DFT results

compound & space group & case & method & typical nearest-neighbor distance d(Mo–Mo) [Å] & typical interatomic distance from molybdenum to the closest copper atom [Å] & typical interatomic distance from molybdenum to the closest aluminum atom [Å] & typical nearest-neighbor distance d(Cu–Cu) [Å] & typical interatomic distance from copper to the closest aluminum atom [Å] & typical nearest-neighbor distance d(Al–Al) [Å] \\
\hline
copper dialuminide (CuAl$_2$) & I4/mcm & randomly distributed substitutional Mo on Al sites, concentration 4% on the aluminum sublattice, 2.9 per 100 sites overall & PBEsol & 5.00 & 2.70 & 2.56 & 2.39 & 2.52 & 2.70 \\